Computed values

| Formula | Space group | Case | Functional | Remark | Result |
|---|---|---|---|---|---|
| InGaZnO4 (amorphous, low density, 4.75 g/cm³) | - | Zn atom (neighbours O at 1.88, 1.98, 2.00 and 2.08 Å; nearest metal Ga at 2.87 Å), melt-quench model no. 7, without defects | LAK ΔSCF on r2SCAN geometries | not checked against measurements; a learned potential made the glass | EB(Zn 2p) − ⟨EB(Zn 2p, defect-free film)⟩ -0.27 eV |
| amorphous In-Ga-Zn oxide (In:Ga:Zn = 2:1:1) | - | Zn atom (neighbours O at 1.84, 1.87 and 1.98 Å; nearest metal Zn at 2.87 Å; 2.41 Å from the defect) at an O vacancy (charge +2; the missing O was bonded to 2 In, 1 Ga and 1 Zn; nearest metals In at 2.1 Å, Zn at 2.4 Å, Ga at 2.4 Å, In at 2.7 Å and In at 3.5 Å) | HSE06 ΔSCF on r2SCAN geometries | not checked against measurements; a learned potential made the glass; the structure isn't a minimum in HSE06; without the cell's charged background, about 0.2 eV higher per unit of positive charge | EB(Zn 2p) − ⟨EB(Zn 2p, defect-free film)⟩ 0.61 eV |
| amorphous indium-zinc oxide (1:3 In:Zn) | - | Zn atom (with a share of the trapped electrons; neighbours O at 1.94, 2.03 and 2.13 Å; nearest metal Zn at 2.40 Å; 3.83 Å from the defect) at an O vacancy holding one H (charge -1; as H on metal; the missing O was bonded to 2 In and 2 Zn; nearest metals Zn at 1.8 Å, In at 2.0 Å, In at 2.3 Å, Zn at 2.4 Å and Zn at 3.3 Å) | HSE06 ΔSCF on r2SCAN geometries | not checked against measurements; a learned potential made the glass; it may ionize in a larger cell; metals trap two of the electrons, and in HSE06 such forms are almost never as stable as charge +1; without the cell's charged background, about 0.2 eV higher per unit of positive charge | EB(Zn 2p) − ⟨EB(Zn 2p, defect-free film)⟩ -0.44 eV |
| amorphous HfO2 film on amorphous In3GaZn2O8 | - | Zn atom (bonded to 3 O at 1.90 to 1.92 Å; 2.4 Å into the amorphous In3GaZn2O8 from the interface) in a stack | PBEsol ΔSCF on HSE06 geometries | atoms' shifts narrowly missed their lab check; one small model of the interface | ΔBE(Zn 2p) vs. the amorphous In3GaZn2O8 interior mean 0.69 eV; Zn 2p XPS shift (initial-state part, referenced to the average peak position inside the amorphous In3GaZn2O8 film) 0.89 eV; screening contribution to the Zn 2p binding energy shift relative to the average in the amorphous In3GaZn2O8 interior -0.20 eV |
| amorphous SiO2 film on amorphous InGaZnO4 | - | Zn atom (bonded to 5 O at 1.99 to 2.18 Å; 2.0 Å into the amorphous InGaZnO4 from the interface) in a stack | PBEsol ΔSCF on HSE06 geometries | atoms' shifts narrowly missed their lab check; one small model of the interface | ΔBE(Zn 2p) vs. the amorphous InGaZnO4 interior mean 0.28 eV; Zn 2p XPS shift (initial-state part, referenced to the average peak position inside the amorphous InGaZnO4 film) 0.00 eV; screening contribution to the Zn 2p binding energy shift relative to the average in the amorphous InGaZnO4 interior 0.28 eV |
| a-In–Ga–Zn–O with cation ratio In:Ga:Zn = 1:1:4 | - | Zn atom (neighbours O at 1.97, 2.04, 2.05, 2.13 and 2.36 Å; nearest metal Zn at 2.69 Å), melt-quench model no. 4, without defects | HSE06 ΔSCF on r2SCAN geometries | not checked against measurements; a learned potential made the glass | EB(Zn 2p) − ⟨EB(Zn 2p, defect-free film)⟩ 0.42 eV |
| a-In–Ga–Zn–O with cation ratio In:Ga:Zn = 3:1:1 | - | Zn atom (neighbours O at 2.04, 2.08, 2.11 and 2.13 Å; H at 1.67 Å; nearest metal Zn at 2.92 Å; 1.67 Å from the defect) at interstitial H (charge -1; as H on metal; nearest metals Zn at 1.7 Å, In at 1.9 Å, In at 3.0 Å, In at 3.3 Å and Ga at 3.4 Å) | HSE06 ΔSCF on r2SCAN geometries | not checked against measurements; a learned potential made the glass; usually not the lowest form at this charge; without the cell's charged background, about 0.2 eV higher per unit of positive charge | EB(Zn 2p) − ⟨EB(Zn 2p, defect-free film)⟩ 0.36 eV |
| amorphous indium-zinc oxide (1:1 In:Zn) | - | Zn atom (neighbours O at 1.86, 2.00, 2.02 and 2.05 Å; nearest metal Zn at 3.01 Å), melt-quench model no. 1, without defects | r2SCAN ΔSCF | not checked against measurements; a learned potential made the glass | EB(Zn 2p) − ⟨EB(Zn 2p, defect-free film)⟩ -0.31 eV |
| amorphous gallium-zinc oxide (1:1 Ga:Zn) | - | Zn atom (with a share of the trapped electrons; neighbours O at 1.99, 2.00 and 2.08 Å; nearest metal Ga at 2.39 Å; 1.59 Å from the defect) at an O vacancy (charge 0; the missing O was bonded to 1 Ga and 2 Zn; nearest metals Ga at 1.4 Å, Zn at 1.6 Å, Zn at 2.2 Å, Ga at 3.1 Å and Ga at 3.5 Å) | r2SCAN ΔSCF | not checked against measurements; a learned potential made the glass | EB(Zn 2p) − ⟨EB(Zn 2p, defect-free film)⟩ -0.22 eV |
| a-In–Ga–Zn–O with cation ratio In:Ga:Zn = 2:2:1 | - | Zn atom (neighbours O at 1.91, 1.97, 2.00 and 2.07 Å; nearest metal Ga at 3.11 Å; 2.37 Å from the defect) at interstitial H (charge +1; as a hydroxyl; nearest metals Zn at 2.4 Å, Zn at 2.4 Å, In at 2.7 Å, In at 3.4 Å and Ga at 3.5 Å) | r2SCAN ΔSCF | not checked against measurements; a learned potential made the glass; without the cell's charged background, about 0.2 eV higher per unit of positive charge | EB(Zn 2p) − ⟨EB(Zn 2p, defect-free film)⟩ 0.31 eV |
| amorphous Ga-Zn oxide (Ga:Zn = 1:2) | - | Zn atom (neighbours O at 2.00, 2.03 and 2.03 Å; H at 1.60 Å; nearest metal Zn at 2.79 Å; 1.6 Å from the defect) at interstitial H (charge -1; as H on metal; nearest metals Zn at 1.6 Å, Zn at 1.8 Å, Zn at 2.8 Å, Zn at 3.2 Å and Ga at 3.3 Å) | HSE06 ΔSCF on r2SCAN geometries | not checked against measurements; a learned potential made the glass; usually not the lowest form at this charge; includes a lasting rearrangement of the glass; without the cell's charged background, about 0.2 eV higher per unit of positive charge | EB(Zn 2p) − ⟨EB(Zn 2p, defect-free film)⟩ 0.48 eV |
| wurtzite ZnO | P63mc, #186 | Ge_Zn center, charge +2, atom: Zn with 4 O at 1.93 to 2.11 Å, 3.3 Å from the defect | r2SCAN ΔSCF | such values missed their lab check, which had only other elements | Zn 2p core-level shift (CLS) referenced to the ideal bulk crystal 1.06 eV; Zn 2p BE shift due to initial-state effects, relative to the perfect lattice 1.07 eV; core-hole screening component of the zinc 2p XPS chemical shift vs. the defect-free crystal -0.01 eV |
| amorphous gallium-zinc oxide (1:5 Ga:Zn) | - | Zn atom (with a share of the trapped electrons; neighbours O at 2.00, 2.00 and 2.18 Å; nearest metal Zn at 2.41 Å; 2.6 Å from the defect) at interstitial H (charge -1; as a hydroxyl; nearest metals Zn at 2.5 Å, Zn at 2.5 Å, Zn at 2.6 Å, Zn at 2.6 Å and Zn at 3.1 Å) | HSE06 ΔSCF on r2SCAN geometries | not checked against measurements; a learned potential made the glass; metals trap two of the electrons, and in HSE06 such forms are almost never as stable as charge +1; includes a lasting rearrangement of the glass; without the cell's charged background, about 0.2 eV higher per unit of positive charge | EB(Zn 2p) − ⟨EB(Zn 2p, defect-free film)⟩ -0.45 eV |
| a-In–Ga–Zn–O with cation ratio In:Ga:Zn = 2:1:2 | - | Zn atom (neighbours O at 1.91, 1.99, 1.99 and 2.01 Å; nearest metal Zn at 2.83 Å; 3.65 Å from the defect) at interstitial H (charge +1; as a hydroxyl; nearest metals Zn at 2.5 Å, Zn at 2.5 Å, Zn at 2.5 Å, In at 2.6 Å and In at 2.7 Å) | HSE06 ΔSCF on r2SCAN geometries | not checked against measurements; a learned potential made the glass; the structure isn't a minimum in HSE06; without the cell's charged background, about 0.2 eV higher per unit of positive charge | EB(Zn 2p) − ⟨EB(Zn 2p, defect-free film)⟩ -0.08 eV |
| a-In–Ga–Zn–O with cation ratio In:Ga:Zn = 4:2:3 | - | Zn atom (with a share of the trapped electrons; neighbours O at 1.96, 1.96 and 2.05 Å; nearest metal In at 2.74 Å; 2.91 Å from the defect) at interstitial H (charge -1; as a hydroxyl; nearest metals Zn at 2.3 Å, Ga at 2.5 Å, Zn at 2.6 Å, In at 2.8 Å and Zn at 2.9 Å) | LAK ΔSCF on r2SCAN geometries | not checked against measurements; a learned potential made the glass; it may ionize in a larger cell; metals trap two of the electrons, and in HSE06 such forms are almost never as stable as charge +1; includes a lasting rearrangement of the glass; without the cell's charged background, about 0.2 eV higher per unit of positive charge | EB(Zn 2p) − ⟨EB(Zn 2p, defect-free film)⟩ -0.48 eV |
| a-In–Ga–Zn–O with cation ratio In:Ga:Zn = 10:1:1 | - | Zn atom (neighbours O at 2.01, 2.01, 2.02, 2.13 and 2.43 Å; nearest metal Ga at 3.01 Å; 2.42 Å from the defect) at interstitial H (charge +1; as a hydroxyl; nearest metals Zn at 2.4 Å, In at 2.6 Å, Ga at 2.6 Å, In at 2.7 Å and In at 2.8 Å) | HSE06 ΔSCF on r2SCAN geometries | not checked against measurements; a learned potential made the glass; without the cell's charged background, about 0.2 eV higher per unit of positive charge | EB(Zn 2p) − ⟨EB(Zn 2p, defect-free film)⟩ 0.46 eV |
| amorphous In-Ga-Zn oxide (In:Ga:Zn = 1:3:2) | - | Zn atom (neighbours O at 1.90, 2.09, 2.11 and 2.43 Å; H at 1.67 Å; nearest metal In at 2.94 Å; 1.67 Å from the defect) at an O vacancy holding one H (charge -1; as H on metal; the missing O was bonded to 1 In and 2 Ga; nearest metals Ga at 1.5 Å, Ga at 1.7 Å, In at 2.7 Å, Zn at 3.1 Å and In at 3.5 Å) | r2SCAN ΔSCF | not checked against measurements; a learned potential made the glass; metals trap two of the electrons, and in HSE06 such forms are almost never as stable as charge +1; without the cell's charged background, about 0.2 eV higher per unit of positive charge | EB(Zn 2p) − ⟨EB(Zn 2p, defect-free film)⟩ 0.09 eV |
| a-In–Ga–Zn–O with cation ratio In:Ga:Zn = 1:1:2 | - | Zn atom (neighbours O at 1.93, 1.96, 2.00 and 2.02 Å; nearest metal Zn at 2.92 Å; 3.73 Å from the defect) at interstitial H (charge +1; as a hydroxyl; nearest metals Zn at 2.2 Å, Zn at 2.4 Å, Zn at 2.5 Å, Ga at 2.5 Å and In at 2.7 Å) | LAK ΔSCF on r2SCAN geometries | not checked against measurements; a learned potential made the glass; without the cell's charged background, about 0.2 eV higher per unit of positive charge | EB(Zn 2p) − ⟨EB(Zn 2p, defect-free film)⟩ 0.58 eV |
| amorphous Al2O3 film on amorphous InGaZnO4 | - | Zn atom (bonded to 4 O at 1.92 to 2.06 Å; 6.7 Å into the amorphous InGaZnO4 from the interface) in a stack | r2SCAN ΔSCF on HSE06 geometries | atoms' shifts narrowly missed their lab check; one small model of the interface | ΔBE(Zn 2p) vs. the amorphous InGaZnO4 interior mean -0.04 eV |
| a-In–Ga–Zn–O with cation ratio In:Ga:Zn = 1:3:6 | - | Zn atom (neighbours O at 1.88, 1.89 and 1.92 Å; nearest metal Ga at 3.00 Å; 2.76 Å from the defect) at an O vacancy (charge +2; the missing O was bonded to 1 In and 3 Zn; nearest metals Zn at 2.2 Å, In at 2.4 Å, Zn at 2.8 Å, Ga at 3.0 Å and Zn at 3.0 Å) | r2SCAN ΔSCF | not checked against measurements; a learned potential made the glass; without the cell's charged background, about 0.2 eV higher per unit of positive charge | EB(Zn 2p) − ⟨EB(Zn 2p, defect-free film)⟩ 0.57 eV |
| amorphous Al2O3 film on amorphous In3GaZn2O8 | - | Zn atom (bonded to 4 O at 1.92 to 2.02 Å; 2.5 Å from the defect's centre; 0.4 Å into the amorphous In3GaZn2O8 from the interface) at an O vacancy with added NH (charge +3; spin moment 1 μB; 1.0 Å into the amorphous In3GaZn2O8 from the interface) in a stack | r2SCAN ΔSCF on HSE06 geometries | atoms' shifts narrowly missed their lab check; one small model of the interface; the mean of any spin-split line; includes a wider rearrangement of the stack; atoms move off their sites | zinc 2p binding energy minus its average over the interior of the amorphous In3GaZn2O8 lacking the defect 1.32 eV |
| amorphous Al2O3 on amorphous InGa3Zn2O8 | - | Zn atom (bonded to 4 O at 1.89 to 2.19 Å; 2.9 Å from the defect's centre; 0.4 Å into the amorphous InGa3Zn2O8 from the interface) at an O vacancy with added 2 H (charge +4; 1.1 Å into the amorphous Al2O3 from the interface) in a stack | r2SCAN ΔSCF on HSE06 geometries | atoms' shifts narrowly missed their lab check; one small model of the interface; includes a wider rearrangement of the stack; atoms move off their sites; the passivant doesn't stay bonded at the defect | Zn 2p core-level shift relative to the same atom in the defect-free structure 1.35 eV |
| amorphous Al2O3 film on amorphous InGaZn4O7 | - | Zn atom (bonded to 5 O at 1.96 to 2.25 Å; 2.4 Å into the amorphous InGaZn4O7 from the interface) in a stack | HSE06 ΔSCF | atoms' shifts narrowly missed their lab check; one small model of the interface | ΔBE(Zn 2p) vs. the amorphous InGaZn4O7 interior mean -0.28 eV |
| a-In–Ga–Zn–O with cation ratio In:Ga:Zn = 3:1:2 | - | Zn atom (neighbours O at 1.89, 2.03 and 2.08 Å; H at 1.63 Å; nearest metal Ga at 2.99 Å; 1.63 Å from the defect) at an O vacancy holding two H (charge 0; as two H on metals; the missing O was bonded to 1 In, 1 Ga and 2 Zn; nearest metals Zn at 1.9 Å, Ga at 1.9 Å, Zn at 2.2 Å, In at 2.8 Å and Ga at 3.4 Å) | HSE06 ΔSCF on r2SCAN geometries | not checked against measurements; a learned potential made the glass | EB(Zn 2p) − ⟨EB(Zn 2p, defect-free film)⟩ -0.05 eV |